Computed values

LC-ωPBE-D3(BJ)/SMD//B3LYP-D4 run on breaking of the Al-P bond in a cluster model of AlP, Al(OH)₂(H₂O)-PH₂, on reaction with HF in the aqueous phase, 3 further explicit waters, etchant at 1 mol/L, a path on which the metal first binds the new group (remark: this method missed its lab check; includes the metal's uptake of water; the metal may hold too few waters) finished: Gibbs free energy of the reactant complex relative to the separated reactants at 25 °C = -17.1 kJ mol⁻¹, free energy of activation from the separated reactants to the first transition state at 25 °C (Al–F bond formation with 3 hydrogen transfers) = 19.7 kJ mol⁻¹, G_rel of the 1st intermediate (intact bond, new metal-bound group other than H2O, T = 25 °C, referenced to separated reactants) = -48.5 kJ mol⁻¹, Gibbs free energy of the second transition state (H transfer) relative to the separated reactants at 25 °C = -14.4 kJ mol⁻¹, ΔG(separated reactants → Int2) at 25 °C, with the bond still intact and a new ligand other than water on the metal = -97.1 kJ mol⁻¹, G(product complex) − G(separated reactants) at 25 °C = -118.8 kJ mol⁻¹
DFT (r2SCAN) run on amorphous InGaZnO_x (In/Ga/Zn molar ratio 4/1/1), In atom (neighbours O at 2.03, 2.08, 2.08 and 2.08 Å; nearest metal Zn at 3.02 Å; 2.51 Å from the defect) at an O vacancy with one H 4.0 Å away (charge 0; as H on metal; the missing O was bonded to 3 In and 1 Ga; the metals nearest to the vacant site are In at 1.8 Å, In at 1.9 Å, In at 2.5 Å, In at 3.3 Å and In at 3.4 Å) (remark: a learned potential made the glass; it may ionize in a larger cell; this form is never the stable one in HSE06) finished: s-orbital spin population in the atom's PAW sphere = 0.002 electrons, p-projected spin density integrated over the atomic PAW sphere = -0.001 electrons, spin-up minus spin-down d occupation in the atom's PAW sphere = 0.000 electrons
PBEsol on r2SCAN geometries run on interstitially incorporated Sn in amorphous W₃₉Si₂₃N₃₈, relaxed from the largest voids, mean over sites (remark: the same calculation in r2SCAN missed its lab check; a learned potential made the glass; other atoms move most in some hops; the glass settled further at some sites; single hops understate the barrier to diffusion) finished: minimum single-hop barrier = 2.43 eV
transition-state theory with Eckart tunneling on PBE0-D3(BJ)//ωB97X-D3(BJ) run on gas-phase abstraction Cu(P(CH3)3)(acac) + Cl → Cu(CH3C(O)CHC(CH2)O)(P(CH3)3) + HCl, acac: acetylacetonate (remark: not checked against measurements; overstated, as the saddle lies below the reactants; the pair may be trapped as a complex) finished: log10 k_HPL at 100 °C (k in cm³/molecule/s) = -9.4, log10 k_HPL at 200 °C (k in cm³/molecule/s) = -9.4, log10 k_HPL at 300 °C (k in cm³/molecule/s) = -9.3, log10 k_HPL at 400 °C (k in cm³/molecule/s) = -9.3
rev-vdW-DF2//r2SCAN+rVV10 run on MgCp2 adsorbed on bare InP(110), coverage 0.68 per nm², intact (remark: the same calculation in r2SCAN+rVV10 missed its lab check; partly dissociated, with a bond stretched by over 18%) finished: electronic adsorption energy ΔE_ads, exothermic negative = -1.02 eV
DFT (r2SCAN) run on SiC in P63mc, Fe on Si's site at the Si core of the basal 30° Shockley partial, 4H polytype, Burgers vector 1/3⟨1-100⟩, line along ⟨11-20⟩, glide plane (0001), core structure: glide set, with its core atoms paired along the line, one defect per 12.3 Å of line (remark: not checked against measurements) finished: core-site defect level (+1/0) above bulk Ev = 0.79 eV, core-site defect level (0/-1) above bulk Ev = 1.69 eV, (+1/0) transition level above the bulk valence band maximum for the defect in bulk material = 0.52 eV, (0/-1) transition level above the bulk valence band maximum for the defect in bulk material = 0.84 eV
r2SCAN with HSE06 band edges run on Zn₇MgSe₈ in F4̄3m, #216, substitutional Sb on the Zn site (Sb_{Zn}), an ordered alloy, on the 4b site with 4 Se neighbours at a mean 2.47 Å (remark: the host's gap may be too narrow) finished: charge-state transition level (2+/+) referenced to the VBM = 0.36 eV, charge-state transition level (2+/+) under the CBM = 2.13 eV, charge-state transition level (+/0) referenced to the VBM = 1.94 eV, charge-state transition level (+/0) under the CBM = 0.55 eV
r2SCAN+rVV10//rev-vdW-DF2 run on dissociation of adsorbed CuCl into Cu and Cl on the Al-terminated (001) surface of θ-CuAl₂ at a precoverage of 5.5 Cu per nm², 1.46 nm² cell (remark: this method puts whole depositions too far uphill; an adsorbed state may be short-lived; the surface itself rearranges; the layer has a lower arrangement that the search missed) finished: ΔrE for separately adsorbed species = -0.20 eV
ωB97M-V/C-PCM//B3LYP-D4 run on the aqueous oxidation of the Ge-Si bond of GeH(SiH3)2-SiH3 (a cluster model of SiGe) by H2SO5, 3 further explicit waters, etchant at 1 mol/L, its parts already together, one-step oxidation (remark: this method missed its lab check; probably too high, as this functional overestimates saddles with a long O-O bond; ωB97M-V's barriers for Ge and SiGe are far above those from measured etch rates) finished: Gibbs free energy barrier at 25 °C (largest rise from the reactants or any preceding minimum) = 141.6 kJ mol⁻¹, log10 k (Eyring, per bond, k in s⁻¹, 25 °C, 1 M preassociated etchant) = -12.0
r2SCAN+rVV10 run on bare Mo(110), band of the antisymmetric Mo-O stretch of O bonded to C and three Mo (mixed with the skeletal bend at Mo bonded to 10 Mo and O; one mode per cell) at the reacting site before the step OMe* + H* → MeOH (earlier: MeOH dissociates at a bond to H), 1.1 nm² cell (remark: not checked against measurements) finished: out-of-plane IR intensity per cell = 0.0 km/mol
DD-r2SCAN run on β-Si3N4 in P63/m, O on N's site next to a vacancy of N, on the N site with 3 Si neighbours at a mean 1.73 Å and the N site with 3 Si neighbours at a mean 1.74 Å, net spin 0 μB at charge 0 and 1 μB at charge -1, in a metastable form at charge 0 (remark: such values missed their lab check) finished: free-to-bound emission linewidth at 0 K (electron capture in charge state 0) = 0.59 eV, emission linewidth at 0 K for hole capture by the -1 charge state = 0.51 eV
DFT (PBEsol) run on Ge(100)-p(2×2) (clean, buckled dimers), band of the torsion of CH3 bonded to N (4 modes per cell) at the reacting site after the step Hf(NEtMe)4 → Hf(NEtMe)3* + NEtMe*, 1.3 nm² cell (remark: another conformer than in r2SCAN+rVV10; the product may have lower forms) finished: harmonic band position averaged over modes with intensities as weights = 307 cm^-1
DFT (r2SCAN) run on NbP in I4₁md, #109, unsupported 1.09-nm-thick nanosheet with (112) faces, made, 10 atomic layers, unlike faces with the top one Nb-terminated, with 3.4 Cl atoms/nm² adsorbed in an ordered layer on the top face, 300 K, current along [1-10] (remark: not checked against measurements; magnetic here, unlike the bulk, perhaps spuriously; functionals differ widely on its moments) finished: ballistic electrical conductance per unit transverse length = 2.55 G₀/nm, area-normalized ballistic conductance = 0.180 ×10¹⁵ S/m², per-area ballistic conductance ratio (G/A)/(G/A)_bulk = 2.73, conductivity normalised by its bulk value at the same constant τ = 1.01, G↑/(G↑ + G↓) in the ballistic limit (↑ = majority spin) = 63 %, ballistic conductance normalized to the clean-film value in the same crystallographic direction = 1.04
r2SCAN+rVV10 run on bare bixbyite In2O3(111), surface O atom (bonded to In, and to W of the adsorbate; 1.0 Å above the adsorbate-free surface's top heavy atom) beside reacted WF6 (split into F5W (on In and O) and F (on In)), coverage 0.56 per nm² (remark: other products may be lower) finished: r(O-In) = 2.23 Å, length of the O-W bond to the adsorbed species = 1.74 Å
LAK on r2SCAN geometries run on InSb (F-43m) with Ge on 1.56% of the Sb sites (2.3×10²⁰ cm⁻³), periodic array of neutral dopants, at the undoped r2SCAN+rVV10 lattice, no spin-orbit coupling (remark: not checked against measurements) finished: EV − EF = 0.125 eV, conduction band minimum relative to the Fermi level = 0.453 eV
rev-vdW-DF2 run on bare GaN(10-10), ordered monolayer of the amine C12H27N (R-NH2 → RNH2*, R = dodecyl), 2.43 molecules per nm², 2 per cell (remark: not checked against measurements; protons moved, so the layer isn't quite the equation's product) finished: average reaction energy per adsorbate (uncoated surface and gas as reference, negative = favourable) = -2.76 eV, reaction energy per unit area relative to the uncoated surface and gas-phase molecules (negative = favorable) = -6.7 eV/nm²